DFT results

Formula & Symmetry & Functional & Bulk elastic modulus [GPa] \\
\hline
Ni₂Y₂O₇ & Fd-3m, #227 & r2SCAN meta-GGA & 207 \\
Ti₂KCs₅O₇ & Pc, #7 & r2SCAN meta-GGA & 33 \\
Ni₃Zn₁₀O₁₆ & C2/m, #12 & r²SCAN+U & 157 \\
In₃ZnAsSe₄ & R3m, #160 & r²SCAN+rVV10 & 30 \\
GeMo₄Se₈ & F-43m, #216 & r²SCAN+rVV10 & 86 \\
Be₅ZnTe₆ & P3m1, #156 & r2SCAN meta-GGA & 57 \\
tricopper silicide & Pmmn, #59 & r2SCAN meta-GGA & 163 \\
Bi₄Cu₃ThLaBa & Cc, #9 & r²SCAN+rVV10 & 66 \\
AuLa₂Ge₃ & Imm2, #44 & r2SCAN meta-GGA & 80 \\
Co2NiGaGe2 & Cmmm & DFT (PBEsol) & 170 \\
SnGeS2 & P21/m & r²SCAN+rVV10 & 32 \\
Pd₃Hf₄Se & Amm2, #38 & r2SCAN meta-GGA & 151 \\
MoAc₂SrO₆ & P2₁/c, #14 & r2SCAN meta-GGA & 130 \\
WB₂S₄ & P3m1, #156 & r²SCAN+rVV10 & 59 \\
Si₁₀C₉ & C222, #21 & r2SCAN meta-GGA & 210 \\
ordered Cd₀.₂₅Zn₀.₇₅Se & Pmn2₁, #31 & r²SCAN+rVV10 & 64 \\
Hf₂Cs₄OF₁₂ & P1, #1 & r²SCAN+rVV10 & 27 \\
In₄Zn₁₂MgLi₁₂Ge₁₆ & I-43m, #217 & DFT (PBEsol) & 52 \\
Y2CF2 & P-3m1 & r2SCAN meta-GGA & 124 \\
Ni₁₅Ge₂O₁₉ & P-31m, #162 & r²SCAN+U & 150 \\
Be₂Zn₃S₅ & Cm, #8 & r2SCAN meta-GGA & 85 \\
GdTiMoO6 & P21/m & r²SCAN+U & 179 \\
SnIn₂MgP₄ & I-42m, #121 & r²SCAN+rVV10 & 67 \\
RhAlSr₂O₆ & Fm-3m, #225 & DFT (PBEsol) & 179 \\
Ga₃Co₃O₈ & R-3m, #166 & r2SCAN meta-GGA & 208 \\
Al₂In₄CdAs₄Se₄ & I-4m2, #119 & r²SCAN+rVV10 & 52 \\
ZrHfCa₂S₆ & P2₁/c, #14 & r2SCAN meta-GGA & 76 \\
CuLiAs₃P & P2₁, #4 & r²SCAN+rVV10 & 62 \\
SnPbCaTe₃ & Imm2, #44 & r²SCAN+rVV10 & 44 \\
W₃Si₄O₈S₆ & P-1, #2 & r²SCAN+rVV10 & 67 \\
ScAl3C3 & P63/mmc & r²SCAN+rVV10 & 179 \\
TaAu₂CuTe₄ & P4₂/n, #86 & r2SCAN meta-GGA & 18 \\